Computed values

OH-terminated amorphous HfO$_{2}$ (6.7 OH nm⁻²), HfCl4 adsorbed on a full inhibitor layer of imidazole (bound by imidazole + OH* → C3H3N2* + H2O; 3.3 per nm²), A = 1.19 nm² per cell; transition-state theory on HSE06-D3(BJ)//r²SCAN+rVV10 (remark: not checked against measurements; one patch of a glass that a learned potential made; with estimated vibrations); molecular desorption activation energy from the local Arrhenius slope at 250 °C: 2.38 eV; log10 of the rate coefficient for molecular desorption in s⁻¹ at 150 °C: -9.9; log10 of the rate coefficient for molecular desorption in s⁻¹ at 250 °C: -4.4; log10 of the rate coefficient for molecular desorption in s⁻¹ at 350 °C: -0.8